Simulation summary

When As3O6Sb (P4332, No. 212) is calculated with r2SCAN+rVV10, the energy of formation is -1.33 eV/atom.
When ErTi31C31H (C2/m, No. 12) is calculated with r²SCAN, the energy of formation is -0.94 eV/atom.